- Ti2Sn3O10 (space group Cmm2): r2SCAN+rVV10 calculated electronic band gap 2.4 eV
- SnSb2Te4 (space group R-3m): phonons at Γ and the response to a field (r2SCAN+rVV10) static dielectric constant used in AMSET 284.7, effective PO phonon energy ħω_PO 17 meV
- Cu2GaBS4 (space group I-42m): r²SCAN mass per unit volume 4.30 g cm⁻³, energy relative to competing phases 40 meV per atom, cohesive energy of the solid 4.12 eV atom⁻¹
- BaHfN2 (space group P4/nmm): r2SCAN's bands fitted to HSE06's (with spin-orbit coupling) band gap used in the calculation (HSE06 with spin-orbit coupling) 2.21 eV
- Ti4CO (space group I-4m2): anisotropic Eliashberg theory in r2SCAN superconducting transition temperature from anisotropic Eliashberg theory with the r2SCAN functional 1.7 K
- HgCd4Te5 (space group R3m): HSE06+D3 average volume per atom 34 Å³/atom
- Sr2Rh2Zn (space group Immm): r²SCAN intrinsic resistivity at 300 K 19 μΩ cm
- Ti3Sn (space group Cmcm): r²SCAN formation energy per atom -0.3 eV atom⁻¹
- rock-salt YS (space group Fm-3m), (100) surface: r²SCAN surface formation energy 0.7 J/m^2
- (21-30)-oriented AuGaO2 surface (space group P6_3/mmc): r²SCAN surface formation energy 1.1 J/m^2
- (112)-oriented Ta4W3Ru surface (space group Pmmm): r²SCAN E_vac − EF 4.8 eV
- La2GaAlO6 (space group R-3): r²SCAN formation energy per atom -3.3 eV atom⁻¹